Calculated properties

formula; symmetry; system; method; volume [Å^3/atom]
SnPbSi2CGe3; Cm; -; SCAN+rVV10; 21.7
PtPd3Lu4P4; Fmm2; -; PBEsol; 17.6
Al6RuNiRh4; I4/mmm; -; HSE03; 12.9
CdLiPTe4; I-4; -; optB88-vdW; 33.7
Ta2CB; P-6m2; -; r²SCAN+D3(BJ); 13.5
In5AgCa; P4/mmm; -; PBEsol; 24.4
ordered ZnSe0.5Te0.5; R3m; -; LDA; 24.5
Ga4PSb3; Cm; -1.6% biaxial strain in the (001) plane; r2SCAN; 26.0